First-principles data

[a mean-field microkinetic model on r2SCAN+rVV10//rev-vdW-DF2 (worse than guessing on published processes)] thermal ALD of RuSi on Ru/Si-terminated CsCl-type RuSi(110) from Ru(acac)2(CO)2, then SiH2Cl2, doses: 10 Pa for 2 s then 100 Pa for 10 s, with 5 s purges, acac: acetylacetonate (remark: this model missed its lab check; the model has no sink for the precursor's carbon, so any that stays limits growth; some by-products' volatility is assumed; saturation is unsure, as dense layers rebuild the surface; no growth of RuSi, with solid SiO2 favoured; that may be false, as this functional puts deposition too far uphill): net GPC (Ru, 300 °C) = 0.00 atoms/nm², net GPC (Si, 300 °C) = 0.00 atoms/nm², net GPC (Ru, 400 °C) = 0.0075 atoms/nm², net GPC (Si, 400 °C) = 0.011 atoms/nm²
[a mean-field microkinetic model on r2SCAN+rVV10//rev-vdW-DF2 (worse than guessing on published processes)] thermal ALD of Ru on Ru(0001) from Ru(C6H6)(chd), then CH3CH2I, then H2, doses: 10 Pa for 2 s then 100 Pa for 10 s then 100 Pa for 10 s, with 5 s purges, chd: 1,3-cyclohexadiene (remark: this model missed its lab check; the model has no sink for the precursor's carbon, so any that stays limits growth; unlimited, CVD-like growth from an endless supply of gas, with solid C favoured): net GPC (Ru, 100 °C) = 60 atoms/nm²